DFT results

* a shorted capacitor of tetragonal (P4mm) PbTiO3 (001) between SrO-ended SrIrO3(001) electrodes, 17 cation planes thick, ending in TiO2, cubic perovskite SrIrO3 strained to fit the film, abrupt single-domain model, planes counted from the interface that the polarization points away from: r²SCAN+rVV10 (remark: not checked against measurements) PDOS of cation plane 1 at the Fermi level 0.0024 per eV per cation, PDOS of cation plane 2 at the Fermi level 0.0013 per eV per cation, PDOS of cation plane 3 at the Fermi level 0.00013 per eV per cation, PDOS of cation plane 4 at the Fermi level 2e-05 per eV per cation, PDOS of cation plane 5 at the Fermi level 3.7e-06 per eV per cation, PDOS of cation plane 6 at the Fermi level 3e-07 per eV per cation
* (001)-oriented polar orthorhombic Hf0.5Zr0.5O2 film (space group Pca2_1) between two short-circuited NbN(110) electrodes, 8 cation planes thick, ordered alloy, rock-salt NbN strained to fit the film, abrupt single-domain model, polarization counted from cubic fluorite, planes counted from the interface that the polarization points away from: r²SCAN+rVV10 (remark: not checked against measurements) PDOS of cation plane 1 at the Fermi level 0.059 per eV per cation, PDOS of cation plane 2 at the Fermi level 0.0030 per eV per cation, PDOS of cation plane 3 at the Fermi level 0.00026 per eV per cation, PDOS of cation plane 4 at the Fermi level 3.3e-05 per eV per cation, PDOS of cation plane 5 at the Fermi level 0.00011 per eV per cation, PDOS of cation plane 6 at the Fermi level 0.0013 per eV per cation
* Pt(111)/w-ZnO(0001)/Pt(111) capacitor in short circuit, single-domain film of 8 cation layers, sharp interfaces, fcc Pt electrodes strained to the film lattice, layer 1 at the interface P points away from: r²SCAN+rVV10 (remark: not checked against measurements) PDOS of cation plane 1 at the Fermi level 0.042 per eV per cation, PDOS of cation plane 2 at the Fermi level 0.0030 per eV per cation, PDOS of cation plane 3 at the Fermi level 0.00042 per eV per cation, PDOS of cation plane 4 at the Fermi level 0.00015 per eV per cation, PDOS of cation plane 5 at the Fermi level 0.00031 per eV per cation, PDOS of cation plane 6 at the Fermi level 0.0016 per eV per cation
* Pt(110)/w-Al0.67Sc0.33N(0001)/Pt(110) capacitor in short circuit, 8-cation-plane alloy film, zigzag-chain minority-cation order, Pt (fcc) strained to match, abrupt contacts, single-domain state, planes indexed from the contact P points away from: r²SCAN+rVV10 (remark: not checked against measurements; the electrode is strained by up to 6.5%) PDOS of cation plane 1 at the Fermi level 0.026 per eV per cation, PDOS of cation plane 2 at the Fermi level 0.0044 per eV per cation, PDOS of cation plane 3 at the Fermi level 0.00047 per eV per cation, PDOS of cation plane 4 at the Fermi level 0.00012 per eV per cation, PDOS of cation plane 5 at the Fermi level 0.00023 per eV per cation, PDOS of cation plane 6 at the Fermi level 0.0011 per eV per cation
* Au(111)/w-Al0.67Sc0.33N(0001)/Au(111) capacitor in short circuit, 8-cation-plane alloy film, zigzag-chain minority-cation order, Au (fcc) strained to match, abrupt contacts, single-domain state, planes indexed from the contact P points away from: r²SCAN+rVV10 (remark: not checked against measurements; an electrode reconstructed) PDOS of cation plane 1 at the Fermi level 0.012 per eV per cation, PDOS of cation plane 2 at the Fermi level 0.0085 per eV per cation, PDOS of cation plane 3 at the Fermi level 0.00079 per eV per cation, PDOS of cation plane 4 at the Fermi level 0.00024 per eV per cation, PDOS of cation plane 5 at the Fermi level 0.00018 per eV per cation, PDOS of cation plane 6 at the Fermi level 0.00079 per eV per cation
* capacitor at V = 0 (film: wurtzite AlN (0001), both electrodes: TiN (111) with Ti termination), abrupt monodomain MFM stack, film of 16 cation layers, rs-TiN strained to its lattice, layers numbered from tail to head of P: r²SCAN+rVV10 (remark: not checked against measurements) PDOS of cation plane 1 at the Fermi level 0.027 per eV per cation, PDOS of cation plane 2 at the Fermi level 0.0016 per eV per cation, PDOS of cation plane 3 at the Fermi level 0.00022 per eV per cation, PDOS of cation plane 4 at the Fermi level 2.1e-05 per eV per cation, PDOS of cation plane 5 at the Fermi level 1.5e-06 per eV per cation, PDOS of cation plane 6 at the Fermi level 2.2e-07 per eV per cation
* ferroelectric o-phase (Pca21) Hf0.5Zr0.5O2 (001) layer between two grounded Ti-terminated TiN (111) contacts, 8 cation planes thick, ordered alloy, rock-salt TiN strained to fit the film, abrupt single-domain model, polarization counted from cubic fluorite, with 1 O removed for each outermost cation at its top interface, polarized toward the top interface, planes counted from the interface that the polarization points away from: r²SCAN+rVV10 (remark: not checked against measurements) PDOS of cation plane 1 at the Fermi level 0.22 per eV per cation, PDOS of cation plane 2 at the Fermi level 0.015 per eV per cation, PDOS of cation plane 3 at the Fermi level 0.0028 per eV per cation, PDOS of cation plane 4 at the Fermi level 0.0028 per eV per cation, PDOS of cation plane 5 at the Fermi level 0.015 per eV per cation, PDOS of cation plane 6 at the Fermi level 0.14 per eV per cation
* capacitor at V = 0 (film: wurtzite Al0.67Sc0.33N (0001), both electrodes: RuAl (001) with Ru termination), 8 cation planes thick, ordered alloy with zigzag chains of the rarer cation, CsCl-type RuAl strained to fit the film, abrupt single-domain model, planes counted from the interface that the polarization points away from: r²SCAN+rVV10 (remark: not checked against measurements; the electrode is strained by up to 5.5%) PDOS of cation plane 1 at the Fermi level 0.043 per eV per cation, PDOS of cation plane 2 at the Fermi level 0.0049 per eV per cation, PDOS of cation plane 3 at the Fermi level 0.00051 per eV per cation, PDOS of cation plane 4 at the Fermi level 0.00010 per eV per cation, PDOS of cation plane 5 at the Fermi level 0.00017 per eV per cation, PDOS of cation plane 6 at the Fermi level 0.00088 per eV per cation
* a shorted capacitor of polar (Pca21) Hf0.5Zr0.5O2 (001) between B-ended ZrB2(0001) electrodes, 8 cation planes thick, ordered alloy, AlB2-type ZrB2 strained to fit the film, abrupt single-domain model, polarization counted from cubic fluorite, planes counted from the interface that the polarization points away from: r²SCAN+rVV10 (remark: not checked against measurements) PDOS of cation plane 1 at the Fermi level 0.048 per eV per cation, PDOS of cation plane 2 at the Fermi level 0.0016 per eV per cation, PDOS of cation plane 3 at the Fermi level 8.6e-05 per eV per cation, PDOS of cation plane 4 at the Fermi level 1e-05 per eV per cation, PDOS of cation plane 5 at the Fermi level 1.4e-05 per eV per cation, PDOS of cation plane 6 at the Fermi level 0.00017 per eV per cation
* a shorted capacitor of tetragonal (P4mm) KNbO3 (001) between Au(001) electrodes, 17 cation planes thick, ending in NbO2, fcc Au strained to fit the film, abrupt single-domain model, planes counted from the interface that the polarization points away from: r²SCAN+rVV10 (remark: not checked against measurements) PDOS of cation plane 1 at the Fermi level 0.051 per eV per cation, PDOS of cation plane 2 at the Fermi level 0.0027 per eV per cation, PDOS of cation plane 3 at the Fermi level 0.035 per eV per cation, PDOS of cation plane 4 at the Fermi level 0.00093 per eV per cation, PDOS of cation plane 5 at the Fermi level 0.094 per eV per cation, PDOS of cation plane 6 at the Fermi level 0.0019 per eV per cation
* short-circuited Ru/wz-GaN/Ru heterostructure with all layers (0001)-oriented, 8 cation planes thick, hcp Ru strained to fit the film, abrupt single-domain model, planes counted from the interface that the polarization points away from: r²SCAN+rVV10 (remark: not checked against measurements) PDOS of cation plane 1 at the Fermi level 0.018 per eV per cation, PDOS of cation plane 2 at the Fermi level 0.0017 per eV per cation, PDOS of cation plane 3 at the Fermi level 0.00030 per eV per cation, PDOS of cation plane 4 at the Fermi level 0.00024 per eV per cation, PDOS of cation plane 5 at the Fermi level 0.00072 per eV per cation, PDOS of cation plane 6 at the Fermi level 0.0030 per eV per cation
* tetragonal P4mm PbTiO3(001) ferroelectric capacitor with Pt(001) electrodes under short-circuit boundary conditions, 13 cation planes thick, ending in PbO, fcc Pt strained to fit the film, abrupt single-domain model, planes counted from the interface that the polarization points away from: r²SCAN+rVV10 (remark: not checked against measurements) PDOS of cation plane 1 at the Fermi level 0.13 per eV per cation, PDOS of cation plane 2 at the Fermi level 0.033 per eV per cation, PDOS of cation plane 3 at the Fermi level 0.0046 per eV per cation, PDOS of cation plane 4 at the Fermi level 0.0012 per eV per cation, PDOS of cation plane 5 at the Fermi level 0.00014 per eV per cation, PDOS of cation plane 6 at the Fermi level 4.6e-05 per eV per cation
* a shorted capacitor of wurtzite AlN (0001) between B-ended TiB2(0001) electrodes, 8 cation planes thick, AlB2-type TiB2 strained to fit the film, abrupt single-domain model, planes counted from the interface that the polarization points away from: r²SCAN+rVV10 (remark: not checked against measurements) PDOS of cation plane 1 at the Fermi level 0.0018 per eV per cation, PDOS of cation plane 2 at the Fermi level 0.00011 per eV per cation, PDOS of cation plane 3 at the Fermi level 1.1e-05 per eV per cation, PDOS of cation plane 4 at the Fermi level 2.7e-06 per eV per cation, PDOS of cation plane 5 at the Fermi level 7.8e-06 per eV per cation, PDOS of cation plane 6 at the Fermi level 6.8e-05 per eV per cation
* a shorted capacitor of tetragonal (P4mm) BaTiO3 (001) between Pt(001) electrodes, 17 cation planes thick, ending in TiO2, at -1% biaxial strain, fcc Pt strained to fit the film, abrupt single-domain model, planes counted from the interface that the polarization points away from: r²SCAN+rVV10 (remark: not checked against measurements) PDOS of cation plane 1 at the Fermi level 0.11 per eV per cation, PDOS of cation plane 2 at the Fermi level 0.0078 per eV per cation, PDOS of cation plane 3 at the Fermi level 0.0079 per eV per cation, PDOS of cation plane 4 at the Fermi level 0.00018 per eV per cation, PDOS of cation plane 5 at the Fermi level 0.00054 per eV per cation, PDOS of cation plane 6 at the Fermi level 8.7e-06 per eV per cation
* zero-bias MIM junction of FE Hf0.5Zr0.5O2(001) (Pca2_1) with V(110) on both sides, 8 cation planes thick, ordered alloy, bcc V strained to fit the film, abrupt single-domain model, polarization counted from cubic fluorite, planes counted from the interface that the polarization points away from: r²SCAN+rVV10 (remark: not checked against measurements) PDOS of cation plane 1 at the Fermi level 0.14 per eV per cation, PDOS of cation plane 2 at the Fermi level 0.010 per eV per cation, PDOS of cation plane 3 at the Fermi level 0.00087 per eV per cation, PDOS of cation plane 4 at the Fermi level 0.00014 per eV per cation, PDOS of cation plane 5 at the Fermi level 0.00045 per eV per cation, PDOS of cation plane 6 at the Fermi level 0.0044 per eV per cation
* short-circuited TiC(001)/KNbO3(001)/TiC(001) heterostructure with KNbO3 in the tetragonal P4mm phase, 16 cation planes thick, ending in NbO2 below and KO above, rock-salt TiC strained to fit the film, abrupt single-domain model, polarized toward the top interface, planes counted from the interface that the polarization points away from: r²SCAN+rVV10 (remark: not checked against measurements; the electrode is strained by up to 8.1%) PDOS of cation plane 1 at the Fermi level 0.065 per eV per cation, PDOS of cation plane 2 at the Fermi level 0.00070 per eV per cation, PDOS of cation plane 3 at the Fermi level 0.0090 per eV per cation, PDOS of cation plane 4 at the Fermi level 0.00012 per eV per cation, PDOS of cation plane 5 at the Fermi level 0.0072 per eV per cation, PDOS of cation plane 6 at the Fermi level 0.00025 per eV per cation
* shorted capacitor of wurtzite Al0.67Sc0.33N (0001) on Ti-ended TiN(111) and under Al(111), 8 cation planes thick, ordered alloy with zigzag chains of the rarer cation, rock-salt TiN and fcc Al strained to fit the film, abrupt single-domain model, polarized toward the top interface, planes counted from the interface that the polarization points away from: r²SCAN+rVV10 (remark: not checked against measurements; the bottom electrode is strained by up to 5.6%) PDOS of cation plane 1 at the Fermi level 0.056 per eV per cation, PDOS of cation plane 2 at the Fermi level 0.0073 per eV per cation, PDOS of cation plane 3 at the Fermi level 0.00081 per eV per cation, PDOS of cation plane 4 at the Fermi level 0.00010 per eV per cation, PDOS of cation plane 5 at the Fermi level 0.00017 per eV per cation, PDOS of cation plane 6 at the Fermi level 0.00063 per eV per cation
* tetragonal P4mm KNbO3(001) ferroelectric capacitor with Ir(001) electrodes under short-circuit boundary conditions, 17 cation planes thick, ending in KO, fcc Ir strained to fit the film, abrupt single-domain model, planes counted from the interface that the polarization points away from: r²SCAN+rVV10 (remark: not checked against measurements) PDOS of cation plane 1 at the Fermi level 0.049 per eV per cation, PDOS of cation plane 2 at the Fermi level 0.042 per eV per cation, PDOS of cation plane 3 at the Fermi level 0.00090 per eV per cation, PDOS of cation plane 4 at the Fermi level 0.0033 per eV per cation, PDOS of cation plane 5 at the Fermi level 5.2e-05 per eV per cation, PDOS of cation plane 6 at the Fermi level 0.00034 per eV per cation
* SrIrO3(001)/wz-AlN(0001)/SrIrO3(001) heterostructure in short circuit with SrO electrode termination at both interfaces, 8 cation planes thick, cubic perovskite SrIrO3 strained to fit the film, abrupt single-domain model, planes counted from the interface that the polarization points away from: r²SCAN+rVV10 (remark: not checked against measurements; an electrode reconstructed) PDOS of cation plane 1 at the Fermi level 0.027 per eV per cation, PDOS of cation plane 2 at the Fermi level 0.015 per eV per cation, PDOS of cation plane 3 at the Fermi level 0.0028 per eV per cation, PDOS of cation plane 4 at the Fermi level 0.00038 per eV per cation, PDOS of cation plane 5 at the Fermi level 5.5e-05 per eV per cation, PDOS of cation plane 6 at the Fermi level 1.1e-05 per eV per cation
* shorted PbTiO3 FeCAP (P4mm phase, (001) orientation) with RuO2-terminated SrRuO3(001) on both sides, 25 cation planes thick, ending in PbO, cubic perovskite SrRuO3 strained to fit the film, abrupt single-domain model, planes counted from the interface that the polarization points away from: r²SCAN+rVV10 (remark: not checked against measurements) PDOS of cation plane 1 at the Fermi level 0.064 per eV per cation, PDOS of cation plane 2 at the Fermi level 0.017 per eV per cation, PDOS of cation plane 3 at the Fermi level 0.0017 per eV per cation, PDOS of cation plane 4 at the Fermi level 0.00044 per eV per cation, PDOS of cation plane 5 at the Fermi level 3.4e-05 per eV per cation, PDOS of cation plane 6 at the Fermi level 1.4e-05 per eV per cation
* zero-bias MIM junction of FE Hf0.5Zr0.5O2(001) (Pca2_1) with W(110) on both sides, 8 cation planes thick, ordered alloy, bcc W strained to fit the film, abrupt single-domain model, polarization counted from cubic fluorite, with 1/2 O added and 1/2 H added for each outermost cation at its top interface, polarized toward the top interface, planes counted from the interface that the polarization points away from: r²SCAN+rVV10 (remark: not checked against measurements) PDOS of cation plane 1 at the Fermi level 0.094 per eV per cation, PDOS of cation plane 2 at the Fermi level 0.0056 per eV per cation, PDOS of cation plane 3 at the Fermi level 0.00028 per eV per cation, PDOS of cation plane 4 at the Fermi level 2.3e-05 per eV per cation, PDOS of cation plane 5 at the Fermi level 2.5e-05 per eV per cation, PDOS of cation plane 6 at the Fermi level 0.00027 per eV per cation
* capacitor at V = 0 (film: wurtzite Al0.67Sc0.33N (0001), both electrodes: TiN (111) with Ti termination), 16 cation monolayers, alloy ordered with zigzag chains of the minor cation, misfit taken up by straining the rocksalt TiN, atomically abrupt interfaces, no domain walls, numbering starts at the interface with negative polarization charge: r²SCAN+rVV10 (remark: not checked against measurements; the electrode is strained by up to 5.6%) PDOS of cation plane 1 at the Fermi level 0.054 per eV per cation, PDOS of cation plane 2 at the Fermi level 0.0076 per eV per cation, PDOS of cation plane 3 at the Fermi level 0.00079 per eV per cation, PDOS of cation plane 4 at the Fermi level 8.9e-05 per eV per cation, PDOS of cation plane 5 at the Fermi level 1.5e-05 per eV per cation, PDOS of cation plane 6 at the Fermi level 2.2e-06 per eV per cation
* zero-bias MIM junction of FE Hf0.5Zr0.5O2(001) (Pca2_1) with Mo(111) on both sides, 8 cation planes thick, ordered alloy, bcc Mo strained to fit the film, abrupt single-domain model, polarization counted from cubic fluorite, planes counted from the interface that the polarization points away from: r²SCAN+rVV10 (remark: not checked against measurements; the electrode is strained by up to 6.3%; an electrode reconstructed) PDOS of cation plane 1 at the Fermi level 0.065 per eV per cation, PDOS of cation plane 2 at the Fermi level 0.0032 per eV per cation, PDOS of cation plane 3 at the Fermi level 0.00018 per eV per cation, PDOS of cation plane 4 at the Fermi level 1.9e-05 per eV per cation, PDOS of cation plane 5 at the Fermi level 5.3e-05 per eV per cation, PDOS of cation plane 6 at the Fermi level 0.00084 per eV per cation
* Pd(110)/w-AlN(0001)/Pd(110) capacitor in short circuit, single-domain film of 8 cation layers, sharp interfaces, fcc Pd electrodes strained to the film lattice, layer 1 at the interface P points away from: r²SCAN+rVV10 (remark: not checked against measurements) PDOS of cation plane 1 at the Fermi level 0.0082 per eV per cation, PDOS of cation plane 2 at the Fermi level 0.0022 per eV per cation, PDOS of cation plane 3 at the Fermi level 0.00024 per eV per cation, PDOS of cation plane 4 at the Fermi level 5.5e-05 per eV per cation, PDOS of cation plane 5 at the Fermi level 0.00015 per eV per cation, PDOS of cation plane 6 at the Fermi level 0.00099 per eV per cation
* Al(111)/w-Al0.67Sc0.33N(0001)/Al(111) capacitor in short circuit, 8 cation planes thick, ordered alloy with zigzag chains of the rarer cation, fcc Al strained to fit the film, abrupt single-domain model, with 2/3 N added for each outermost cation at its top interface, polarized away from the top interface, planes counted from the interface that the polarization points away from: r²SCAN+rVV10 (remark: not checked against measurements; an electrode reconstructed) PDOS of cation plane 1 at the Fermi level 0.0045 per eV per cation, PDOS of cation plane 2 at the Fermi level 0.00060 per eV per cation, PDOS of cation plane 3 at the Fermi level 7.4e-05 per eV per cation, PDOS of cation plane 4 at the Fermi level 3.2e-05 per eV per cation, PDOS of cation plane 5 at the Fermi level 0.00013 per eV per cation, PDOS of cation plane 6 at the Fermi level 0.00074 per eV per cation
* SrVO3(001)/wz-AlN(0001)/SrVO3(001) heterostructure in short circuit with SrO electrode termination at both interfaces, 8 cation planes thick, cubic perovskite SrVO3 strained to fit the film, single domain, planes counted from the interface that the polarization points away from: r²SCAN+rVV10 (remark: not checked against measurements; an electrode reconstructed; an interface reacted) PDOS of cation plane 1 at the Fermi level 8.6e-05 per eV per cation, PDOS of cation plane 2 at the Fermi level 2.5e-05 per eV per cation, PDOS of cation plane 3 at the Fermi level 7.2e-06 per eV per cation, PDOS of cation plane 4 at the Fermi level 2e-05 per eV per cation, PDOS of cation plane 5 at the Fermi level 0.00018 per eV per cation, PDOS of cation plane 6 at the Fermi level 0.00084 per eV per cation
* tetragonal P4mm KNbO3(001) ferroelectric capacitor with Al(001) electrodes under short-circuit boundary conditions, 17 cation planes thick, ending in NbO2, fcc Al strained to fit the film, abrupt single-domain model, planes counted from the interface that the polarization points away from: r²SCAN+rVV10 (remark: not checked against measurements) PDOS of cation plane 1 at the Fermi level 0.33 per eV per cation, PDOS of cation plane 2 at the Fermi level 0.0060 per eV per cation, PDOS of cation plane 3 at the Fermi level 0.47 per eV per cation, PDOS of cation plane 4 at the Fermi level 0.0048 per eV per cation, PDOS of cation plane 5 at the Fermi level 0.25 per eV per cation, PDOS of cation plane 6 at the Fermi level 0.0031 per eV per cation
* a shorted capacitor of polar (Pca21) Hf0.5Zr0.5O2 (001) between C-ended TiC(111) electrodes, 8 cation planes thick, ordered alloy, rock-salt TiC strained to fit the film, single domain, polarization counted from cubic fluorite, planes counted from the interface that the polarization points away from: r²SCAN+rVV10 (remark: not checked against measurements; an electrode reconstructed; an interface reacted) PDOS of cation plane 1 at the Fermi level 0.057 per eV per cation, PDOS of cation plane 2 at the Fermi level 0.0025 per eV per cation, PDOS of cation plane 3 at the Fermi level 0.00021 per eV per cation, PDOS of cation plane 4 at the Fermi level 1.1e-05 per eV per cation, PDOS of cation plane 5 at the Fermi level 3e-05 per eV per cation, PDOS of cation plane 6 at the Fermi level 0.00039 per eV per cation
* tetragonal P4mm BaTiO3(001) ferroelectric capacitor with Au(001) electrodes under short-circuit boundary conditions, 16 cation planes thick, ending in TiO2 below and BaO above, fcc Au strained to fit the film, abrupt single-domain model, polarized toward the top interface, reached by spontaneous reversal from the opposite polarity, planes counted from the interface that the polarization points away from: r²SCAN+rVV10 (remark: not checked against measurements) PDOS of cation plane 1 at the Fermi level 0.054 per eV per cation, PDOS of cation plane 2 at the Fermi level 0.0036 per eV per cation, PDOS of cation plane 3 at the Fermi level 0.0049 per eV per cation, PDOS of cation plane 4 at the Fermi level 6.2e-05 per eV per cation, PDOS of cation plane 5 at the Fermi level 0.00033 per eV per cation, PDOS of cation plane 6 at the Fermi level 2.2e-06 per eV per cation
* ferroelectric orthorhombic (Pca2_1) Hf0.5Zr0.5O2(001) sandwiched between short-circuited Si-terminated CoSi2(001) electrodes, 8 cation planes thick, ordered alloy, fluorite-type CoSi2 strained to fit the film, abrupt single-domain model, polarization counted from cubic fluorite, with 1 O removed for each outermost cation at its top interface, polarized toward the top interface, planes counted from the interface that the polarization points away from: r²SCAN+rVV10 (remark: not checked against measurements; the electrode is strained by up to 5.1%) PDOS of cation plane 1 at the Fermi level 0.055 per eV per cation, PDOS of cation plane 2 at the Fermi level 0.0073 per eV per cation, PDOS of cation plane 3 at the Fermi level 0.00032 per eV per cation, PDOS of cation plane 4 at the Fermi level 9.1e-05 per eV per cation, PDOS of cation plane 5 at the Fermi level 0.00067 per eV per cation, PDOS of cation plane 6 at the Fermi level 0.0067 per eV per cation
* zero-bias MIM junction of FE Hf0.5Zr0.5O2(001) (Pca2_1) with Ir(110) on both sides, 8-cation-layer ordered-alloy film, fcc Ir coherently strained to it, single domain, atomically abrupt interfaces, cubic fluorite as the polarization reference, P pointing from layer 1 to the last layer: r²SCAN+rVV10 (remark: not checked against measurements) PDOS of cation plane 1 at the Fermi level 0.048 per eV per cation, PDOS of cation plane 2 at the Fermi level 0.0037 per eV per cation, PDOS of cation plane 3 at the Fermi level 0.00020 per eV per cation, PDOS of cation plane 4 at the Fermi level 1.5e-05 per eV per cation, PDOS of cation plane 5 at the Fermi level 2.7e-05 per eV per cation, PDOS of cation plane 6 at the Fermi level 0.00036 per eV per cation
* capacitor at V = 0 (film: wurtzite Al0.67Sc0.33N (0001), both electrodes: VN (111) with N termination), 8 cation monolayers, alloy ordered with zigzag chains of the minor cation, misfit taken up by straining the rocksalt VN, atomically abrupt interfaces, no domain walls, numbering starts at the interface with negative polarization charge: r²SCAN+rVV10 (remark: not checked against measurements; an electrode reconstructed) PDOS of cation plane 1 at the Fermi level 0.0062 per eV per cation, PDOS of cation plane 2 at the Fermi level 0.00099 per eV per cation, PDOS of cation plane 3 at the Fermi level 0.00010 per eV per cation, PDOS of cation plane 4 at the Fermi level 2.8e-05 per eV per cation, PDOS of cation plane 5 at the Fermi level 7.4e-05 per eV per cation, PDOS of cation plane 6 at the Fermi level 0.00019 per eV per cation